Calculated properties

According to r2SCAN, tetragonal Pt-Cd-Ga compound Pt₂CdGa (space group P4/mmm, No. 123) has a V/N of 15.9 A^3/atom.
According to PBEsol, hexagonal CsKPdGe₂ (cesium potassium palladium germanide) (space group P-6m2, No. 187) ((10-10) in-plane biaxial strain of +2%) has a V/N of 42.1 A^3/atom.
According to PBEsol, rhombohedral ordered GaP₀.₂As₀.₆Sb₀.₂ (space group R3m, No. 160) has a V/N of 23.3 A^3/atom.
According to HSE06, L12 Ni3Fe (space group Pm-3m) (+1.2% biaxial strain in the (001) plane) has a theoretical energy band gap of 0.00 eV.
At the r2SCAN level, Li2SiSe3 (space group Imm2) (remark: without LO-TO splitting) shows a maximum zone-center phonon frequency (no LO-TO splitting) of 482 1/cm.
According to PET-MAD-S 1.6 (machine-learned potential), BaCdOPo (space group P63mc) (+2.25% biaxial strain in the (10-10) plane) has an elastic strain energy of 5.902 meV/atom and an avg. in-plane stress (+ = tension) of 1.403 GPa.
At the SG4 level, tetragonal AsCd₄CsP₂ (space group P4/mmm, No. 123) shows a Debye temperature ΘD from the average sound velocity of 195.4 K.
According to SOGGA, tetragonal CuCoP (copper cobalt phosphide) (space group P4/nmm, No. 129) has a V/N of 11.4 A^3/atom.